First-principles data

FeCuSbAsS6 (R3) by GGA-PBEsol => density ρ 4.574 g/cc, mean nearest-neighbor separation 2.262 Å, unit cell dimension a 6.099 Å, cell length c 17.19 Å, ⟨d⟩ from the S site to its 2 NNs 2.264 Å